Simulation summary

Crystal, Symmetry, System, Theory, Result
MoTlOF2, P4/mmm, -, GGA-PBEsol, DOS within ~0.2 eV of EF 0.567 states/eV per atom; spin polarisation of the electronic states near the Fermi level -8.47 %
Fe5Co2Pt, F222, same cell size and shape as Fe5Co2Ni, r²SCAN, DOS within ~0.2 eV of EF 0.709 states/eV per atom; spin polarisation of the electronic states near the Fermi level -66.28 %; largest local magnetic moment (spin contribution) 2.831 Bohr magnetons
In3Te2, R-3m, -, r²SCAN, DOS within ~0.2 eV of EF 0.319 states/eV per atom
CoNi3PtGe, P3m1, -, GGA-PBEsol, DOS within ~0.2 eV of EF 1.279 states/eV per atom; spin polarisation of the electronic states near the Fermi level -53.62 %; largest local magnetic moment (spin contribution) 0.765 Bohr magnetons